{"compound": "orthorhombic Zn3TeSe2", "space_group": "I2_12_12_1", "method": "PBEsol+D3", "energy of mixing from ZnTe and ZnSe in the P6422 structure [meV/atom]": 19.40}